Ti4VAl [Amm2]
functional: GGA-PBEsol
mean atomic volume: 15.7 Å^3/atom